{"compound": "short-circuited TiN(111)/Hf₀.₅Zr₀.₅O₂(001)/TiN(111) capacitor with a polar Pca2_1 film and Ti-terminated electrodes", "system": "thickness 8 cation planes, ordered alloy, rock-salt TiN strained to the film's in-plane lattice, abrupt single-domain, P relative to the cubic fluorite reference, Mo in place of the metal of the top interface's first electrode plane, P oriented away from the top interface", "method": "RPBE on r2SCAN+rVV10 geometries", "remark": "not checked against measurements; the film became distorted at an interface; the reference film became distorted at an interface", "shift of the top interface's electron barrier from the unmodified interface's [eV]": 0.39}
{"compound": "w-Al₀.₆₇Sc₀.₃₃N(0001) capacitor (Pt(111) electrodes, shorted, V = 0)", "system": "thickness 8 cation planes, zigzag-ordered alloy, fcc Pt electrode strained to the film, abrupt single-domain model, top-interface electrode layer adjacent to the film made entirely of Ti, polarization oriented away from the top interface", "method": "LDA on r2SCAN+rVV10 geometries", "remark": "not checked against measurements; an electrode reconstructed", "shift of the top interface's electron barrier from the unmodified interface's [eV]": -1.12}